Simulation summary

With r2SCAN meta-GGA, we obtain for TiNb4O5 (space group P4/mmm) a theoretical density of 6.78 g/cm^3, a formation energy with respect to competing phases of 16 meV/atom, an atomisation energy per atom of 6.79 eV atom⁻¹ and an electronic DOS g(E_F) of 0.31 per eV per atom.
Calculations on IrVO4 (space group I41md) with r2SCAN+U yield a theoretical density of 8.28 g/cm^3, a formation energy with respect to competing phases of 39 meV/atom and an electronic DOS g(E_F) of 0.10 per eV per atom.
With r2SCAN+rVV10, we obtain for YAgSnSe3 (space group P3m1) a theoretical density of 6.06 g/cm^3, a formation energy with respect to competing phases of 46 meV/atom and an atomisation energy per atom of 4.25 eV atom⁻¹.
With r2SCAN+rVV10, we obtain for Ca2(O2)F2 (space group C2/c) a theoretical density of 3.22 g/cm^3, a formation energy with respect to competing phases of 12 meV/atom and an atomisation energy per atom of 5.23 eV atom⁻¹.